{"compound": "Cu4MgSc", "space_group": "F-43m", "method": "DFT-r2SCAN", "EFG Vzz (Sc) [×10²¹ V/m²]": 0.00, "EFG Vzz (Mg) [×10²¹ V/m²]": 0.00, "EFG Vzz (Cu) [×10²¹ V/m²]": -4.87, "asymmetry parameter of the electric field gradient at Cu": 0.00, "absolute value of the nuclear quadrupole coupling constant of copper [MHz]": 25.9, "highest Cu NQR frequency [MHz]": 13.0}
{"compound": "LaCeSi", "space_group": "I4/mmm", "method": "DFT-r2SCAN", "saturation magnetization [T]": 0.19, "spin polarisation at the Fermi level [%]": 24}
{"compound": "Pb2B5O9I", "space_group": "Pnn2", "method": "DFT-HSE06", "calculated energy gap [eV]": 4.15}
{"compound": "PdLa3C", "space_group": "C2/m", "method": "DFT-r2SCAN", "Im ε_inter at ħω = 0.5 eV": 51, "Im ε_inter at ħω = 0.75 eV": 34, "Im ε_inter at ħω = 1 eV": 27, "Im ε_inter at ħω = 1.25 eV": 23, "Im ε_inter at ħω = 1.5 eV": 19, "Im ε_inter at ħω = 2 eV": 16}
{"compound": "larsenite (ZnPbSiO4)", "lab value": "refractive index 1.95 (larsenite, at 589 nm, single mean value for anisotropic crystal)", "method": "r²SCAN shifted to the HSE06 gap", "static index of refraction (electronic only)": 1.89, "ε∞": 3.58, "real refractive index (589 nm)": 1.93, "birefringence Δn at long wavelengths": 0.014, "Δn(589 nm)": 0.016, "Abbe no.": 31}
{"compound": "Mo2NiP", "space_group": "C2/m", "method": "DFT-r2SCAN", "elastic modulus c46 [GPa]": 29.8}
{"compound": "C15H13NO4", "space_group": "P-1", "method": "r²SCAN+rVV10", "ΔE(VB1–VB2) [eV]": 0.01}
{"compound": "Ba2Sb2Se5", "space_group": "P21", "method": "r²SCAN+rVV10", "effective electron mass at 2° to the a direction [m_0]": 0.21, "effective electron mass in the b direction [m_0]": 1.6, "electron mass 2° off the ab-plane normal [m_0]": 2.6}
{"compound": "VGe2", "space_group": "Fddd", "method": "DFT-r2SCAN", "first-neighbor distance r(V–Ge) [Å]": 2.53}
{"compound": "Na3AgC2O6", "space_group": "C2/m", "method": "r²SCAN shifted to the HSE06 gap", "direct-transition absorption onset at α = 1 × 10⁴ cm⁻¹ [eV]": 5.80, "calculated absorption onset relative to the band gap [eV]": 1.78, "direct-transition absorption onset at α = 10 × 10⁴ cm⁻¹ [eV]": 6.30, "α_direct at λ = 589 nm [per μm]": 0.00, "ideal solar cell efficiency η (thickness L = 0.5 μm, direct absorption) [%]": 0.0}
{"compound": "TaCrLaO6", "space_group": "P-31c", "method": "r²SCAN+U", "average Bader volume per La atom [Å^3]": 19.1, "average Bader volume per Cr atom [Å^3]": 6.7, "average Bader volume per Ta atom [Å^3]": 9.0, "average Bader volume per O atom [Å^3]": 14.1}
{"compound": "Pd2TlSe3", "space_group": "P-3m1", "method": "DFT-r2SCAN", "EFG Vzz (Tl) [×10²¹ V/m²]": -15.6, "asymmetry parameter of the electric field gradient at Tl": 0.00, "EFG Vzz (Se) [×10²¹ V/m²]": -7.55, "asymmetry parameter of the electric field gradient at Se": 0.25}
{"compound": "CrCd2LiF8", "space_group": "Cmmm", "method": "r²SCAN+U", "hole effective mass along the a axis [m_0]": 5.9, "hole effective mass along b [m_0]": 24, "hole effective mass along c [m_0]": 25}
{"compound": "In3Zr3Sc2", "space_group": "Pmmm", "method": "DFT-r2SCAN", "relative change in magnetic moment per unit volumetric strain, (dM/M)/(dV/V)": 4.31, "bulk modulus [GPa]": 83.0}
{"compound": "ZnCu3Mg2", "space_group": "R-3m", "method": "DFT-r2SCAN", "first-neighbor distance r(Cu–Zn) [Å]": 2.46, "first-neighbor distance r(Mg–Cu) [Å]": 2.89}
{"compound": "MnCr2Mo3B4", "space_group": "Amm2", "method": "DFT-r2SCAN", "Mo 4d projected DOS at the Fermi level (states/eV per Mo atom)": 0.45, "Cr 3d projected DOS at the Fermi level (states/eV per Cr atom)": 1.01, "Mn 3d projected DOS at the Fermi level (states/eV per Mn atom)": 0.61, "B 2p projected DOS at the Fermi level (states/eV per B atom)": 0.086}
{"compound": "Ti4KCl11", "space_group": "P1", "method": "r²SCAN+U", "average Bader charge of K [e]": 0.92, "average Bader charge of Ti [e]": 1.74, "average Bader charge of Cl [e]": -0.72}
{"compound": "V(NH3)3F3", "space_group": "P21/c", "method": "r²SCAN+U+rVV10", "hole effective mass at 2° from the a axis [m_0]": 4.2, "mh at 2° to the (001) plane normal [m_0]": 13}
{"compound": "BiTlRa", "space_group": "P3m1", "method": "r²SCAN+rVV10", "first-neighbor distance r(Tl–Bi) [Å]": 3.18, "first-neighbor distance r(Ra–Tl) [Å]": 3.54}
{"compound": "N2H8PdCl6", "space_group": "P21/c", "method": "r²SCAN+rVV10", "elastic modulus c44 [GPa]": 12.9, "elastic modulus c55 [GPa]": 13.2, "elastic modulus c66 [GPa]": 6.9, "elastic modulus c15 [GPa]": 0.4, "elastic modulus c25 [GPa]": -0.6, "elastic modulus c35 [GPa]": -0.1}
{"compound": "Ba2Zn3Ge", "space_group": "Fmmm", "method": "DFT-r2SCAN", "real part of the dielectric function at 633 nm": -5.0, "absorptive part ε2 of the complex permittivity for 633 nm light": 11}
{"compound": "LiBiPt2O4", "space_group": "P4/nmm", "method": "DFT-r2SCAN", "O 2p electron count per atom (filled states)": 5.0, "mean energy of the filled oxygen 2p states measured from the valence band edge [eV]": -4.97}
{"compound": "VMnB2", "space_group": "Pnma", "method": "DFT-r2SCAN", "maximum spin moment within an atomic sphere [μ_B]": 1.65, "altermagnetic stabilisation energy, min E_other − min EAM [meV per magnetic atom]": -1.0}
{"compound": "Cs2SnSb2S6", "space_group": "P-3", "method": "r²SCAN+rVV10", "Cs 5p electron count per atom (filled states)": 6.0, "mean energy of the filled cesium 5p states measured from the valence band edge [eV]": -7.89, "Sn 5s electron count per atom (filled states)": 1.2, "mean energy of the filled tin 5s states measured from the valence band edge [eV]": -7.78, "Sn 5p electron count per atom (filled states)": 2.0, "Sb 5s electron count per atom (filled states)": 1.7}